First-principles data

PET-OMat-S (machine-learned potential) run on AlB4N4P (Cm) finished: formation energy from the elements = -0.8 eV/atom
DFT-PBEsol run on ordered In0.375Al0.625P (R3m), titanium replacing aluminum (site 4 of 5), 1 in 20 finished: total spin moment ms of the cell = 1 Bohr magnetons, largest local spin magnetic moment μ_spin = 0.678 Bohr magnetons
mBEEF run on Mg6SnO8 (Fm-3m), gold replacing magnesium, 1 in 24 finished: calculated gap between the highest occupied and lowest unoccupied levels = 0.632 eV
PET-OMat-S (machine-learned potential) run on Zr3CoRuSn3 (P-62c) finished: atomic volume = 20 A^3/atom
DFT-r2SCAN run on chalcopyrite-type CuPN2, germanium replacing nitrogen, 12.5% Ge finished: calculated widest DOS gap near the Fermi level EF = 0.855 eV, calculated gap between the highest occupied and lowest unoccupied levels = 0.000 eV
N12 run on W2TiMoTe8 (Pmm2), bismuth replacing titanium, 1 in 4 (remark: doubtful: it includes the strain energy of another functional's geometry) finished: substitution energy = 3.3 eV
DFT-r2SCAN run on TiCuNiAl (F-43m) finished: reflectivity R(λ = 589 nm) = 45.14 %, refractive index at a wavelength of 589 nm = 3.356, extinction coefficient κ (λ = 589 nm) = 2.344, refractive index at a wavelength of 193 nm = 1.545, extinction coefficient κ (λ = 193 nm) = 2.263
PBE0 run on Sn2ZnO3 (Pmn2_1), neutral vacant oxygen site (next to 1 Sn and 2 Zn), 24-atom cell finished: calculated widest DOS gap near the Fermi level EF = 1.784 eV, calculated gap between the highest occupied and lowest unoccupied levels = 1.784 eV
DFT-HSE06 run on LaV2Si2C (P4/mmm), aluminum replacing silicon, 1 in 8 finished: mean density of states in a window of roughly ±0.4 eV centred on EF = 0.389 states/eV per atom
DFT-PBEsol run on ZrW2O8, arsenic replacing oxygen (1-fold site) in a sheet, 1 in 24 finished: total spin moment ms of the cell = 1 Bohr magnetons, largest local spin magnetic moment μ_spin = 0.368 Bohr magnetons
DFT-HSE06 run on Fe4Rh4Ni5 (P-1), neutral vacant rhodium site, 26-atom cell finished: mean density of states in a window of roughly ±0.4 eV centred on EF = 0.322 states/eV per atom, spin polarization ratio near the Fermi energy = -32.79 %, total spin moment ms of the cell = 40.8 Bohr magnetons, largest local spin magnetic moment μ_spin = 3.496 Bohr magnetons
r²SCAN+rVV10 run on LaNiGe (P63/mmc), (11-20) surface, 8.2 Å film finished: work function φ = 3.8 eV
DFT-r2SCAN run on Ag2CdSnS4 (Pm), bromine replacing sulfur (site 2 of 4), 1 in 16 finished: calculated widest DOS gap near the Fermi level EF = 1.054 eV, calculated gap between the highest occupied and lowest unoccupied levels = 0.000 eV
DFT-r2SCAN run on chalcopyrite ZnSnAs2, zirconium replacing tin, 1 in 8 finished: substitution energy = -0.7 eV
DFT (LDA) run on SrBi2TiO6 (R3), nitrogen replacing oxygen (2-fold site), 8.33% N finished: calculated widest DOS gap near the Fermi level EF = 2.098 eV, calculated gap between the highest occupied and lowest unoccupied levels = 0.000 eV
PET-OMat-S (machine-learned potential) run on WMo3Se6Te2 (P-6m2), neutral W-on-Mo antisite (site 1 of 2), 36-atom cell, from the pure elements (remark: doubtful: it includes the strain energy of another functional's geometry) finished: defect formation enthalpy ΔHf = 0.4 eV
vdW-DF2 run on Cr5Al (Cmmm), germanium replacing aluminum, 1 in 4 (remark: doubtful: the moment doesn't fit the electron count, so bands are partly filled on this k-mesh) finished: total spin moment ms of the cell = 10.54 Bohr magnetons, largest local spin magnetic moment μ_spin = 1.810 Bohr magnetons
DFT-PBEsol run on AsTe2 (C2/m), Br substituting for Te (3-fold site), 1 in 24 finished: substitution energy = -0.6 eV
HISS run on La2InGe (Amm2), (110) surface, 9.4 Å film finished: work function φ = 3.3 eV
DFT-r2SCAN run on MgVO2 (I4_1/amd), zirconium replacing vanadium, 1 in 8 finished: calculated widest DOS gap near the Fermi level EF = 0.245 eV, calculated gap between the highest occupied and lowest unoccupied levels = 0.245 eV
DFT-r2SCAN run on MgSc2N(10-10) surface (P6_3/mmc), 13.9 Å film finished: surface energy per unit area = 1.5 J/m2
DFT-HSE06 run on Ca4GaSb (P4/mmm), neutral gallium-on-antimony antisite defect, 24-atom cell, from the pure elements (remark: doubtful: it includes the strain energy of another functional's geometry) finished: defect formation enthalpy ΔHf = 2.8 eV
DFT-r2SCAN run on Mn2CoAl (F-43m), tungsten replacing cobalt, 25% W (remark: doubtful) finished: cell length a = 5.965 Å, average distance from the impurity site to the 8 nearest atoms = 2.647 Å, ΔV/V (per-atom volumes) = 2.996 %
PBEsol+SOC run on Mn2FeGa(110) surface (F-43m), 4.0 Å film finished: magnetic moment per atom = 2.0 μB/atom